r²SCAN+rVV10 and r²SCAN gives tetragonal magnesium gallium telluride (MgGa₂Te₄) (I4̄2m, tetragonal) a position of the strongest Raman peak of 106 cm^-1, an integrated intensity of the strongest Raman line as a percentage of the total of 43, a Raman efficiency of the strongest peak of 6900 ×10⁻⁹ per cm per sr, a sum of the scattering efficiencies of all Raman lines of 16000 ×10⁻⁹ per cm per sr and an average electronic permittivity εel of 8.03.
r2SCAN meta-GGA gives rhombohedral calcium hafnium oxide (Ca₂Hf₇O₁₆) (R3̄, rhombohedral) a position of the strongest Raman peak of 283 cm^-1, an integrated intensity of the strongest Raman line as a percentage of the total of 14, a Raman efficiency of the strongest peak of 48 ×10⁻⁹ per cm per sr, a sum of the scattering efficiencies of all Raman lines of 350 ×10⁻⁹ per cm per sr and an average electronic permittivity εel of 4.23.
r2SCAN meta-GGA gives wurtsalt ZnZrN2 (P3m1) a position of the strongest Raman peak of 478 cm^-1, an integrated intensity of the strongest Raman line as a percentage of the total of 46, a Raman efficiency of the strongest peak of 570 ×10⁻⁹ per cm per sr, a sum of the scattering efficiencies of all Raman lines of 1300 ×10⁻⁹ per cm per sr and an average electronic permittivity εel of 7.95.
r2SCAN meta-GGA predicts that hexagonal Al₅C₃N (P6₃/mmc, hexagonal) has a position of the strongest Raman peak of 858 cm^-1, an integrated intensity of the strongest Raman line as a percentage of the total of 53, a Raman efficiency of the strongest peak of 390 ×10⁻⁹ per cm per sr, a sum of the scattering efficiencies of all Raman lines of 750 ×10⁻⁹ per cm per sr and an average electronic permittivity εel of 6.52.
r²SCAN+rVV10 and r²SCAN gives rhombohedral Bi₂TeS₂ (R3m, rhombohedral) a position of the strongest Raman peak of 244 cm^-1, an integrated intensity of the strongest Raman line as a percentage of the total of 23, a Raman efficiency of the strongest peak of 30000 ×10⁻⁹ per cm per sr, a sum of the scattering efficiencies of all Raman lines of 130000 ×10⁻⁹ per cm per sr and an average electronic permittivity εel of 14.99.
r2SCAN meta-GGA predicts that tetragonal scandium hafnium tantalum oxide (ScHfTaO₆) (P4₂nm, tetragonal) has a position of the strongest Raman peak of 628 cm^-1, an integrated intensity of the strongest Raman line as a percentage of the total of 32, a Raman efficiency of the strongest peak of 170 ×10⁻⁹ per cm per sr, a sum of the scattering efficiencies of all Raman lines of 530 ×10⁻⁹ per cm per sr and an average electronic permittivity εel of 4.67.
r²SCAN+rVV10 and r²SCAN predicts that orthorhombic MgBa₂AsP (Cmc2₁, orthorhombic) has a position of the strongest Raman peak of 86 cm^-1, an integrated intensity of the strongest Raman line as a percentage of the total of 32, a Raman efficiency of the strongest peak of 1300 ×10⁻⁹ per cm per sr, a sum of the scattering efficiencies of all Raman lines of 3900 ×10⁻⁹ per cm per sr and an average electronic permittivity εel of 7.81.
r²SCAN+rVV10 and r²SCAN gives monoclinic Ba₃B₂S₆ (C2/c, monoclinic) a position of the strongest Raman peak of 444 cm^-1, an integrated intensity of the strongest Raman line as a percentage of the total of 16, a Raman efficiency of the strongest peak of 110 ×10⁻⁹ per cm per sr, a sum of the scattering efficiencies of all Raman lines of 700 ×10⁻⁹ per cm per sr and an average electronic permittivity εel of 4.19.
r2SCAN meta-GGA gives AgCuAl2Se4 (I-42m) a position of the strongest Raman peak of 195 cm^-1, an integrated intensity of the strongest Raman line as a percentage of the total of 62, a Raman efficiency of the strongest peak of 2000 ×10⁻⁹ per cm per sr, a sum of the scattering efficiencies of all Raman lines of 3200 ×10⁻⁹ per cm per sr and an average electronic permittivity εel of 6.61.
r2SCAN meta-GGA gives orthorhombic lanthanum hafnium oxide (La₂Hf₂O₇) (Cmc2₁, orthorhombic) a position of the strongest Raman peak of 356 cm^-1, an integrated intensity of the strongest Raman line as a percentage of the total of 14, a Raman efficiency of the strongest peak of 69 ×10⁻⁹ per cm per sr, a sum of the scattering efficiencies of all Raman lines of 490 ×10⁻⁹ per cm per sr and an average electronic permittivity εel of 4.30.
r²SCAN+rVV10 and r²SCAN gives tetragonal InCuSiTe₄ (I4̄, tetragonal) a position of the strongest Raman peak of 130 cm^-1, an integrated intensity of the strongest Raman line as a percentage of the total of 35, a Raman efficiency of the strongest peak of 12000 ×10⁻⁹ per cm per sr, a sum of the scattering efficiencies of all Raman lines of 35000 ×10⁻⁹ per cm per sr and an average electronic permittivity εel of 9.78.
r2SCAN meta-GGA gives orthorhombic zinc gallium tantalum nitride (Zn₂GaTaN₄) (Pmn2₁, orthorhombic) a position of the strongest Raman peak of 816 cm^-1, an integrated intensity of the strongest Raman line as a percentage of the total of 47, a Raman efficiency of the strongest peak of 430 ×10⁻⁹ per cm per sr, a sum of the scattering efficiencies of all Raman lines of 910 ×10⁻⁹ per cm per sr and an average electronic permittivity εel of 5.99.